First-principles data

Compound; Case; Functional; Remark; Result
amorphous InGaZnO4 (cooled at 270 K/ps); "O atom (bonded to 1 In and 2 Ga; 2.94 Å from the defect) at an O vacancy holding one H (charge +1; as H on metal; the missing O was bonded to 1 Ga and 3 Zn; nearest metals Ga at 1.8 Å, Zn at 2.1 Å, Zn at 2.3 Å, Zn at 2.8 Å and Zn at 2.9 Å)"; LAK on r2SCAN geometries; "such values missed their lab check; a learned potential made the glass"; oxygen-17 quadrupolar coupling C_Q 4.87 MHz
amorphous Ga2O3; O atom (bonded to 3 Ga at 1.79 to 1.94 Å), quenched sample no. 1, free of defects; HSE06 on r2SCAN geometries; "such values missed their lab check; a learned potential made the glass"; oxygen-17 quadrupolar coupling C_Q 5.22 MHz
amorphous oxide with a metal composition of In:Ga:Zn = 4:1:1; "O atom (bonded to 2 In and 1 Zn; to 3 In and 1 Zn without the defect; 1.48 Å from the defect) at interstitial H (charge -1; as a hydroxyl; nearest metals In at 2.4 Å, Zn at 2.6 Å, In at 2.8 Å, In at 2.8 Å and In at 3.1 Å)"; LAK on r2SCAN geometries; "such values missed their lab check; a learned potential made the glass; metals trap two of the electrons, and in HSE06 such forms are almost never as stable as charge +1; includes a lasting rearrangement of the glass"; oxygen-17 quadrupolar coupling C_Q 2.45 MHz
amorphous oxide with a metal composition of In:Ga:Zn = 3:1:1; "O atom (neighbours In at 2.01 Å (which has 5 O), In at 2.08 Å (6 O), In at 2.16 Å (5 O); 2.69 Å from the defect) at an O vacancy (charge +2; the missing O was bonded to 2 In and 2 Zn; nearest metals Zn at 2.2 Å, In at 2.4 Å, In at 2.5 Å, Zn at 2.7 Å and Ga at 3.4 Å)"; DFT-r2SCAN; "such values missed their lab check; a learned potential made the glass"; "oxygen-17 quadrupolar coupling C_Q 4.82 MHz; EFG asymmetry parameter η 0.51"
amorphous oxide with a metal composition of In:Ga:Zn = 3:1:2; "O atom (neighbours Ga at 1.84 Å (which has 4 O), Ga at 1.87 Å (4 O), Ga at 2.04 Å (5 O); H at 2.11 Å; 2.11 Å from the defect) at interstitial H (charge -1; as H on metal; nearest metals In at 1.7 Å, Ga at 1.9 Å, Zn at 2.9 Å, Ga at 3.0 Å and Ga at 3.2 Å)"; DFT-r2SCAN; "such values missed their lab check; a learned potential made the glass; usually not the lowest form at this charge"; "oxygen-17 quadrupolar coupling C_Q 6.13 MHz; EFG asymmetry parameter η 0.30"
amorphous Ga-Zn oxide (Ga:Zn = 1:1); "O atom (bonded to 2 Ga and 2 Zn; 2.87 Å from the defect) at an O vacancy (charge +2; the missing O was bonded to 1 Ga and 3 Zn; nearest metals Zn at 2.0 Å, Zn at 2.3 Å, Zn at 2.5 Å, Ga at 3.2 Å and Ga at 3.2 Å)"; HSE06 on r2SCAN geometries; "such values missed their lab check; a learned potential made the glass; includes a lasting rearrangement of the glass"; oxygen-17 quadrupolar coupling C_Q 2.84 MHz
amorphous In-Ga-Zn oxide (In:Ga:Zn = 2:1:1); "O atom (bonded to 1 In, 1 Ga and 1 Zn; 3.50 Å from the defect) at interstitial H (charge +1; as a hydroxyl; nearest metals Zn at 2.4 Å, Ga at 2.5 Å, In at 2.6 Å, In at 2.7 Å and In at 2.7 Å)"; HSE06 on r2SCAN geometries; "such values missed their lab check; a learned potential made the glass"; oxygen-17 quadrupolar coupling C_Q 3.04 MHz